Simulation summary

| compound | symmetry | system | theory | remark | result |
|---|---|---|---|---|---|
| In3Ga5Sb8 | P3m1 | Cd substituting for Ga (site 1 of 5), 1 in 15 | HSE06 | - | computed gap between filled and empty levels 0.000 eV |
| YScNi2Zn | Imm2, #44 | - | MACE-MPA-0 (machine-learned potential) | - | lowest optical phonon at the zone centre (negative if imaginary) 106.9 cm⁻¹ |
| TaMo3Se7Te | P1, #1 | antimony substituting for selenium (Sb_Se) (site 1 of 7), sublattice concentration 1/14 | PET-MAD-S 1.6 (machine-learned potential) | doubtful: it includes the strain energy of another functional's geometry | substitution energy 1.7 eV |
| La2SnSe5 | Pbam, #55 | - | r2SCAN | - | formation energy -1.6 eV/atom |
| In2GaP2As | Cm | - | PBEsol | - | hole mass (harmonic mean over directions) 0.084 m_e; shear modulus (Hill average) 35.18 GPa; Young's modulus (Hill average) 89.92 GPa; Poisson's ratio (Hill average) 0.278; Vickers hardness (empirical estimate) 5.312 GPa |
| PtCuAl | F-43m | (110) surface, 6.1 Å film | r2SCAN+SOC | - | density of states within about 0.2 eV of the Fermi level 0.300 states/eV per atom |
| monocalcium silicate-walstromite | - | selenium substituting for oxygen (Se_O) (site 1 of 9), sublattice concentration 1/36 | evGW0@r2SCAN | - | computed widest gap near the Fermi level 6.486 eV; computed gap between filled and empty levels 6.486 eV |
| AgSbTe2 (silver antimony ditelluride) | I4_1/amd, #141 | germanium substituting for antimony (Ge_Sb), sublattice concentration 1/8 | PBEsol | - | substitution energy 0.0 eV |
| Co2PdNi | P-6m2, #187 | neutral carbon interstitial (C_i), 36-atom supercell | r2SCAN | - | density of states within about 0.4 eV of the Fermi level 0.949 states/eV per atom; spin polarisation near the Fermi level -67.36 %; largest spin moment on one atom 2.089 μB |
| Pt2Ge | P31m | Zn substituting for Ge (site 1 of 2), 1 in 18 | GAM | - | density of states within about 0.4 eV of the Fermi level 0.270 states/eV per atom |
| Ba3ScRu2O9 | P-3m1, #164 | neutral oxygen vacancy (V_O) (next to 1 Ru and 1 Sc), 30-atom supercell | HSE06 | - | net spin moment of the cell 2 μB; largest spin moment on one atom 1.914 μB |
| CsLiMgS2 | I-4m2, #119 | - | HSE06 | - | formation energy -1.5 eV/atom |
| Co3Ni2Cu2 | R3m, #160 | aluminum substituting for cobalt (Al_Co) (next to 9 Co and 3 Ni), doped with 8.33% aluminum | PBEsol | - | density of states within about 0.4 eV of the Fermi level 1.039 states/eV per atom; spin polarisation near the Fermi level -53.39 %; net spin moment of the cell 20.39 μB; largest spin moment on one atom 1.618 μB |
| SrV3O8 | C2/m, #12 | - | PBEsol | - | volume 14 Å³/atom |
| Hg2Mg4SSe5 | Cm, #8 | - | r2SCAN | - | formation energy -1.1 eV/atom |
| Cs4F3Br | Pmmm, #47 | - | PBEsol | - | mean electron effective mass 0.41 m_e |
| TaTi2SnSe8 | P3m1, #156 | neutral selenium vacancy (V_Se) (site 5 of 8), 36-atom host supercell, chemical potentials taken from the elemental phases | MACE-MPA-0 (machine-learned potential) | doubtful: it includes the strain energy of another functional's geometry | formation energy 2.4 eV |
| RbVN2 | I-42d, #122 | - | vdW-DF-cx | - | mean electron effective mass 0.36 m_e |
| In2PSb | I-42d, #122 | - | PET-OMAD-S (machine-learned potential) | - | bulk modulus 53 GPa |
| MgAg2GeS4 (1 0 0) surface | I-4, #82 | 11.3 Å thick film | vdW-DF3-opt2 | - | electron affinity 5.0 eV |
| Sr8Mg | I4/mmm, #139 | - | OFR2 | doubtful: it includes the strain energy of another functional's geometry | formation energy 0.0 eV/atom |
| rutile molybdenum(IV) oxide (1 1 0) surface | P4_2/mnm, #136 | 10.4 Å thick film | SCAN+rVV10 | - | density of states within about 0.2 eV of the Fermi level 0.386 states/eV per atom |
| Na3Ba3Sb2Bi | P-62m, #189 | - | HSE06 | - | formation energy -1.0 eV/atom |
| AgBC4N4 (silver tetracyanoborate) | P-43m, #215 | titanium substituting for silver (Ti_Ag), sublattice concentration 1/4 | PBEsol+DMFT | - | largest lasting moment of a d shell in the paramagnet 1.147 μB; largest instantaneous moment of a d shell 1.640 μB |